Calculated properties

r2SCAN ΔSCF on r2SCAN+rVV10 geometries gives a Br atom (bonded to H, and to Hf of the surface) of intact adsorbed HBr on fluorinated (001) surface of monoclinic HfO2 with a bridging F coverage of 7.6 nm⁻² (surface coverage 0.95 nm⁻²) (remark: not checked against measurements; one of several forms of this termination; the surface is metastable, as it has a lower form; at best metastable, as a reacted form is lower) a Br 3d5/2 core-electron binding energy shift (ΔCEBE) relative to Br bound to H in an isolated HBr molecule of -0.37 eV, a Br 3d5/2 BE shift, initial-state part (reference: Br bonded to H in gas-phase HBr) of 1.26 eV and a final-state term of ΔBE(Br 3d5/2) vs. gas-phase HBr (reference Br bonded to H) of -1.63 eV.